Computed values

Task: estimate the DFT-r2SCAN result for the (10-10) Sc3Pd2Ni surface (space group P-3m1, no. 164) (11.8 Å thick film).
Answer: work function 3.3 eV

Task: estimate the DFT-r2SCAN result for the (10-11) HfTi6Sn4 surface (space group R-3m, no. 166) (4.8 Å thick film).
Answer: work function 4.0 eV

Task: estimate the DFT-PBEsol result for the (10-10) Fe2Ge surface (space group P-62m, no. 189) (22.8 Å thick film).
Answer: work function 4.8 eV

Q: What does DFT-PBEsol give for the (110) RuRh2NiAl4 surface (space group P4mm, no. 99) (6.3 Å thick film)?
A: The work function is 4.9 eV.

Q: What does DFT-PBEsol give for the (100) surface of YB (space group Cmcm) (5.3 Å film)?
A: The work function is 3.7 eV.

Q: What does r2SCAN+rVV10 give for the (001) LaNiGe2 surface (space group Cmcm, no. 63) (6.3 Å thick film)?
A: The work function is 3.9 eV.

Task: estimate the r2SCAN+SOC result for the (11-20) surface of RuIrPd (space group P3m1) (4.1 Å film).
Answer: work function 4.6 eV

Task: estimate the DFT-PBEsol result for the (001) Ti8ZnSb2 surface (space group C2/m, no. 12) (19.1 Å thick film).
Answer: work function 3.8 eV

Q: What does DFT-PBEsol give for the (110) ZrCu2Zn surface (space group Fm-3m, no. 225) (4.3 Å thick film)?
A: The work function is 4.3 eV.

Task: estimate the DFT-r2SCAN result for the (001) RhPtPd4 surface (space group C2/m, no. 12) (12.6 Å thick film).
Answer: work function 4.9 eV

Task: estimate the DFT-r2SCAN result for the (010) surface of Ni3Sb2As2 (space group P21/c) (6.4 Å film).
Answer: work function 4.8 eV

Task: estimate the AM05 result for a (100)-oriented slab of YMn2GeSi (thickness ~8 Å, Fe replacing the outermost Mn atoms).
Answer: work function 3.7 eV

Task: estimate the SG4 result for the (101) surface of TaW4Mo5 (space group P4/mmm) (12.4 Å film).
Answer: work function 3.9 eV

Task: estimate the DFT-HSE06 result for the (11-20) LaAu4AgGa2 surface (space group R-3m, no. 166) (8.9 Å thick film).
Answer: work function 4.2 eV

Q: What does N12 give for the (10-10) MgScPt surface (space group P-62m, no. 189) (18.4 Å thick film)?
A: The work function is 3.1 eV.

Task: estimate the r2SCAN+rVV10 result for the (010) PdNi2Ge2 surface (space group Pm, no. 6) (12.9 Å thick film).
Answer: work function 4.8 eV

Q: What does DFT-PBEsol give for the (110) Ti3WNi2 surface (space group P4/mmm, no. 123) (8.7 Å thick film)?
A: The work function is 4.4 eV.

Q: What does DFT-PBEsol give for the (010) Ag2GaS3 surface (space group Cc, no. 9) (6.0 Å thick film)?
A: The work function is 6.1 eV.

Q: What does DFT-PBEsol give for the (101) CaCu4Zn4 surface (space group I4/m, no. 87) (15.1 Å thick film)?
A: The work function is 4.2 eV.

Q: What does DFT-r2SCAN give for the (10-10) Ba2Pt4InSn surface (space group P-3m1, no. 164) (4.0 Å thick film)?
A: The work function is 2.5 eV.

Task: estimate the r2SCAN+rVV10 result for the (001) CaGaAl2 surface (space group Pnma, no. 62) (16.9 Å thick film).
Answer: work function 3.8 eV

Q: What does DFT (LDA) give for the (100) surface of LaPdNiSb2 (space group P4/nmm) (6.8 Å film)?
A: The work function is 4.2 eV.

Task: estimate the DFT-PBEsol result for the (101) surface of Ca5Zn4Ga (space group P4/mmm) (10.6 Å film).
Answer: work function 3.1 eV

Task: estimate the r2SCAN+D3(BJ)-ATM result for a neutral O vacancy in a sheet of Y2OBr2 (20-atom cell) (remark: doubtful).
Answer: work function 4.3 eV